DFT results

- amorphous Ga-Zn mixed oxide with a molar Ga-to-Zn ratio of 1:5, Zn atom (bonded to 5 O at 1.88 to 2.36 Å), melt-quench model no. 4, without defects: HSE06 on r2SCAN geometries (remark: such values missed their lab check; a learned potential made the glass) ⁶⁷Zn NMR quadrupolar coupling parameter C_Q -40.8 MHz
- amorphous In-Zn mixed oxide with a molar In-to-Zn ratio of 1:5, Zn atom (bonded to 4 O; 2.64 Å from the defect) at an O vacancy with one H 2.3 Å away (charge -1; as H on metal; the missing O was bonded to 1 In and 4 Zn; the metals nearest to the vacant site are Zn at 1.5 Å, Zn at 1.7 Å, Zn at 2.0 Å, Zn at 2.4 Å and In at 2.4 Å): LAK on r2SCAN geometries (remark: such values missed their lab check; a learned potential made the glass; it may ionize in a larger cell; metals trap two of the electrons, and in HSE06 such forms are almost never as stable as charge +1; the sign means little, as η is near 1) ⁶⁷Zn NMR quadrupolar coupling parameter C_Q 18.6 MHz